First-principles data

HgZnSeSO8 (Pm, monoclinic)
functional: PBE+D3(BJ)
remark: doubtful: it includes the strain energy of another functional's geometry
energy of mixing ΔE_mix (reference states: HgZnSe2O8 and HgZnS2O8, both in space group Pm): -5.506 meV/atom